Simulation summary

DFT (r2SCAN) predicts that an In atom (neighbours O at 2.07, 2.08, 2.08, 2.23 and 2.38 Å; nearest metal In at 2.97 Å; 6.09 Å from the defect) at an O vacancy holding one H (charge 0; as H on metal; the missing O was bonded to 2 In and 1 Zn; nearest metals Zn at 1.8 Å, In at 1.8 Å, In at 3.3 Å, Ga at 3.5 Å and In at 3.5 Å) in non-crystalline In–Ga–Zn oxide with [In]:[Ga]:[Zn] = 4:2:3 (remark: not checked against measurements; a learned potential made the glass; it may ionize in a larger cell; this method's Ga and In couplings were 30 to 70% too small in two measured radicals; the isotropic part lacks core polarization; this form is never the stable one in HSE06) has an isotropic ¹¹⁵In hyperfine coupling of 85.1 MHz, a principal ¹¹⁵In hyperfine value (smallest in size) of 83.0 MHz, a principal ¹¹⁵In hyperfine value (middle in size) of 84.1 MHz and a principal ¹¹⁵In hyperfine value (largest in size) of 88.2 MHz.